Calculated properties

r2SCAN + SOC run on TlCu2TaS4 in Ama2, no. 40, electron transport finished: S at carrier concentration 1e+18 cm⁻³ and T = 300 K = -579 μV K⁻¹, S at carrier concentration 1e+19 cm⁻³ and T = 300 K = -382 μV K⁻¹, S at carrier concentration 1e+20 cm⁻³ and T = 300 K = -195 μV K⁻¹, S at carrier concentration 1e+21 cm⁻³ and T = 300 K = -76 μV K⁻¹
r2SCAN + SOC run on HgGeSe in Pmn21 (remark: The undoped crystal's own electrons and holes change the coefficient by 10 μV/K or more up to 10¹⁹ per cm³ at 600 K and up to 10²⁰ at 900 K, and the second set's often at heavier doping and lower temperature too. Those values, of which some even have their sign reversed, hang on the gap, and on giving electrons and holes the same relaxation time. r2SCAN usually makes a gap too narrow. HSE06 gives these bands a gap of 0.45 eV) finished: undoped conductivity σ along lattice vector a divided by scattering time τ at room temperature = 0.0029 ×10¹⁸ per Ω m s, undoped conductivity σ along lattice vector a divided by scattering time τ at 600 K = 0.31 ×10¹⁸ per Ω m s, undoped conductivity σ along lattice vector a divided by scattering time τ at 900 K = 1.9 ×10¹⁸ per Ω m s, σ_bb/τ at zero doping and T = 300 K = 0.0027 ×10¹⁸ per Ω m s, σ_bb/τ at zero doping and T = 600 K = 0.28 ×10¹⁸ per Ω m s, σ_bb/τ at zero doping and T = 900 K = 1.7 ×10¹⁸ per Ω m s
r2SCAN run on AgMnCr4Se8 in F-43m, at 300 K finished: cubic force at classical thermal amplitudes (% of harmonic) = 19, four-phonon scattering as a percentage of all scattering of heat-carrying phonons = 7, coherences' conductivity κ_C as a percentage of total lattice thermal conductivity = 3
r2SCAN run on Ca3Al3N5 in P-1, no. 2, at 300 kelvin finished: cubic force at classical thermal amplitudes (% of harmonic) = 14, four-phonon scattering as a percentage of all scattering of heat-carrying phonons = 11, coherences' conductivity κ_C as a percentage of total lattice thermal conductivity = 11